{"formula": "product complex of the gas-phase ligand exchange Pt(acac)2 + AlI3 → Pt(acac)I + Al(acac)I2", "case": "singlet; acac: acetylacetonate", "xc": "ωB97X-D3(BJ)", "d(Al–O) for the bond formed by the reaction [angstrom]": 1.78, "Mayer bond order for the aluminum–oxygen bond established in the course of the reaction": 1.73}
{"formula": "vapor-phase protonolysis of Al(CH3CH(CH3)O)(CH3O)(CH3) with CH3OH, yielding Al(CH3CH(CH3)O)(CH3O)2 + CH4", "xc": "ωB97X-D3(BJ)", "Al-O bond length in the first product (bond formed by the reaction) [angstrom]": 1.69, "BO_Mayer(Al–O) of the new bond in product 1": 1.18, "Hirshfeld atomic charge of aluminum in product 1 [e]": 0.69, "r(H–C) for the bond formed in the second product [angstrom]": 1.10, "Mayer bond order (MBO) of the newly formed H–C bond in the second product": 1.00}
{"formula": "reactant-side complex (gas-phase ligand exchange, HfH3(CH3O) + AlH3 → HfH4 + AlH2(CH3O))", "case": "singlet", "xc": "ωB97X-D3(BJ)", "d(Al–O) for the bond formed by the reaction [angstrom]": 4.09, "Mayer bond order for the aluminum–oxygen bond established in the course of the reaction": 0.00}